| Crystal | Case | Functional | Remark | Result |
|---|---|---|---|---|
| an N dangling bond (backed by three Ga) with added Cl near the interface of Si3N4 on the polar faces of Al0.25Ga0.75N | 1.0 Å into the Al0.25Ga0.75N from interface 2, the N face, (000-1), of Al0.25Ga0.75N against Si3N4 | HISS | one site in one model; a lower structure may be missing; the passivant also bonds to other atoms; the same calculation in HSE06 missed its lab check | (+2/+1) charge transition level above the VBM of Al0.25Ga0.75N 1.14 eV; (+1/0) charge transition level above the VBM of Al0.25Ga0.75N 1.70 eV |
| nitrogen-vacancy–fluorine complex near the interface of Al2O3-capped Al0.25Ga0.75N(0001) | 1.5 Å into the Al0.25Ga0.75N from interface 1, the Ga face, (0001), of Al0.25Ga0.75N against Al2O3 | TASK | one site in one model; the same calculation in HSE06 missed its lab check | (+2/0) charge transition level above the VBM of Al0.25Ga0.75N 2.20 eV |
| N on O's site near the interface of SiO2 on the polar faces of Al0.25Ga0.75N | 1.2 Å into the amorphous SiO2 from interface 2, the N face, (000-1), of Al0.25Ga0.75N against SiO2, at a site bonded to 2 Si | DFT-r2SCAN | one site in one model; a metastable level in HSE06; includes a wider rearrangement of the stack; not converged with the cell's size; the same calculation in HSE06 missed its lab check | (+1/0) charge transition level above the VBM of Al0.25Ga0.75N 2.05 eV |